Calculated properties

CoNbY (space group P4/nmm, no. 129); r²SCAN; volume per atom 19.9 Å³ per atom
Cu<sub>2</sub>RhTi<sub>2</sub>Ge<sub>2</sub>Si<sub>2</sub> (space group P4/nmm, no. 129), compare: mixture; BEEF-vdW against the same mixture relaxed again; BEEF-vdW energy relative to the mixture of competing phases 73 meV atom⁻¹
Sn<sub>3</sub>Rh<sub>3</sub>Fe<sub>2</sub>Ti<sub>2</sub>Zr (space group P3m1, no. 156); r²SCAN; ΔE<sub>f</sub> -0.56 eV/atom
SiAs<sub>2</sub>S<sub>5</sub> (space group C2, no. 5); r²SCAN+rVV10; ΔE<sub>f</sub> -0.32 eV/atom
Sn<sub>2</sub>CdAs<sub>2</sub> (space group I4<sub>1</sub>/amd, no. 141); r²SCAN+rVV10; K<sub>0</sub> 53 GPa
Al<sub>3</sub>AgO<sub>5</sub> (space group P-6m2, no. 187); r²SCAN; calculated E<sub>g</sub> (direct) 3.67 eV
ZrGaO<sub>4</sub> (space group P-1, no. 2); r²SCAN; volume per atom 11.6 Å³ per atom
Ga<sub>3</sub>S<sub>7</sub> (space group P-1, no. 2); r²SCAN+rVV10; magnetic moment per atom 0.00 μB/atom